orthorhombic Li2GeBr4 [Fdd2, orthorhombic] was studied in r²SCAN+rVV10, where its electrons per atom (filled shells, Ge 4s) equals 1.9, its band centre from the valence band top (filled shells, Ge 4s) equals -6.26 eV, its electrons per atom (filled shells, Ge 4p) equals 1.7, its electrons per atom (filled shells, Br 4p) equals 5.5 and its band centre from the valence band top (filled shells, Br 4p) equals -2.49 eV. triclinic C12H12AgK5N2O22S4 [P-1, triclinic] was studied in r²SCAN with spin–orbit coupling, where its valence spin splitting equals 0.00 meV, its valence spin splitting coefficient α equals 0.00 eV Å, its conduction spin splitting equals 0.00 meV and its conduction spin splitting coefficient α equals 0.00 eV Å. orthorhombic Y6Ir5Zn [Immm, orthorhombic] was studied in r²SCAN, where its width of hyperbolic range equals 0.00 eV and its mean interband ε2 from 800 to 2500 nm equals 51. Within r²SCAN+U, monoclinic ZrVO4 [C2/m, monoclinic] is found to have a quadrupole coupling size (V) of 6.97 MHz and a highest NQR line (V) of 1.45 MHz. Within r²SCAN+U, tetragonal Na2NiNpO6 [I4/mmm, tetragonal] is found to have a site moments (Ni) of 1.02 μB and a site moments (Np) of 0.11 μB. CdI2 [R-3m] was studied in r²SCAN+rVV10, where its formation energy equals -0.7 eV per atom. As measured, CdI2 (phase not stated) has a formation enthalpy of -48.4 kcal/mol (298 K). CuAu5Ga2 [Pbam] was studied in r²SCAN, where its electrons per atom (filled shells, Cu 3d) equals 9.8, its band centre from the Fermi level (filled shells, Cu 3d) equals -2.34 eV, its electrons per atom (filled shells, Au 5d) equals 9.7, its band centre from the Fermi level (filled shells, Au 5d) equals -4.87 eV, its electrons per atom (filled shells, Ga 4s) equals 1.4 and its band centre from the Fermi level (filled shells, Ga 4s) equals -6.57 eV. tetragonal Y2Pt4ZnGe3 [P-4m2, tetragonal] was studied in r²SCAN, where its electrons per atom (filled shells, Ge 4s) equals 1.4, its band centre from the Fermi level (filled shells, Ge 4s) equals -9.66 eV, its electrons per atom (filled shells, Ge 4p) equals 3.0 and its band centre from the Fermi level (filled shells, Ge 4p) equals -4.11 eV. V2W3Mo [C2/m] was studied in r²SCAN, where its mean Bader charge (V) equals 0.60 e, its mean Bader charge (W) equals -0.30 e and its mean Bader charge (Mo) equals -0.30 e. Within r²SCAN, orthorhombic Sc13Mg3 [Amm2, orthorhombic] is found to have a formation energy of 0.0 eV per atom. Within r²SCAN, monoclinic Ca8Pt2Sb [C2/m, monoclinic] is found to have a field gradient Vzz (Sb) of 15.1 ×10²¹ V/m², a field gradient's asymmetry (Sb) of 0.63, a quadrupole coupling size (Sb) of 198 MHz and a highest NQR line (Sb) of 55.6 MHz. hexagonal LaIr2Ga9 [P6/mmm, hexagonal] was studied in r²SCAN, where its bulk modulus equals 98 GPa. tetragonal YCoRh2C [P4/mmm, tetragonal] was studied in r²SCAN, where its interband ε2 (0.5 eV) equals 44, its interband ε2 (0.75 eV) equals 36, its interband ε2 (1 eV) equals 34, its interband ε2 (1.25 eV) equals 25, its interband ε2 (1.5 eV) equals 20 and its interband ε2 (2 eV) equals 21. TaFeSi2 [Immm] was studied in r²SCAN, where its electrons per atom (filled shells, Ta 5d) equals 4.3, its band centre from the Fermi level (filled shells, Ta 5d) equals -3.31 eV, its electrons per atom (filled shells, Fe 3d) equals 7.1, its band centre from the Fermi level (filled shells, Fe 3d) equals -2.24 eV, its electrons per atom (filled shells, Si 3p) equals 2.8 and its band centre from the Fermi level (filled shells, Si 3p) equals -4.79 eV. orthorhombic Pd3Ag [Imm2, orthorhombic] was studied in r²SCAN, where its colour CIELAB (L*) equals 82, its colour CIELAB (a*) equals 1, its colour CIELAB (b*) equals 3 and its colour CIELAB (C*) equals 3. Within r²SCAN, orthorhombic Tm3InS6 [Pnnm, orthorhombic] is found to have a volume of 21 Å³ per atom. Sr3Pd3Bi4 [I-43d] was studied in r²SCAN+rVV10, where its states at Fermi level with spin-orbit coupling equals 0.64 per eV per atom. Within r²SCAN, orthorhombic CrSn2Se4 [Pbam, orthorhombic] is found to have a nearest neighbours (Cr–Se) of 2.54 Å and a nearest neighbours (Sn–Se) of 2.71 Å. hexagonal Ba3WN3 [P6_3/m, hexagonal] was studied in r²SCAN+rVV10, where its shear modulus equals 25.5 GPa, its Young's modulus equals 65.1 GPa, its Poisson ratio equals 0.28, its density equals 6.28 g/cm³, its hydrostatic bulk modulus equals 47.7 GPa and its universal anisotropy index equals 0.11. monoclinic Sr2GaGe [P2_1/m, monoclinic] was studied in r²SCAN, where its shear modulus equals 28.9 GPa, its Young's modulus equals 69.2 GPa, its Poisson ratio equals 0.20, its density equals 4.42 g/cm³, its hydrostatic bulk modulus equals 38.1 GPa and its universal anisotropy index equals 0.15. Within r²SCAN, tetragonal Zn2Fe2OTe3 [P-4m2, tetragonal] is found to have a volume of 23 Å³ per atom. cubic TaFe4Au [F-43m, cubic] was studied in r²SCAN, where its volume equals 13 Å³ per atom. hexagonal Nb6MnAl2 [P-62m, hexagonal] was studied in r²SCAN, where its mean interband ε2 from 800 to 2500 nm equals 43. monoclinic Ca3UN4 [P2/c, monoclinic] was studied in r²SCAN, where its electrons per atom (filled shells, U 6d) equals 2.1, its band centre from the valence band top (filled shells, U 6d) equals -2.31 eV, its electrons per atom (filled shells, U 5f) equals 2.6, its band centre from the valence band top (filled shells, U 5f) equals -1.02 eV, its electrons per atom (filled shells, N 2p) equals 4.3 and its band centre from the valence band top (filled shells, N 2p) equals -1.31 eV.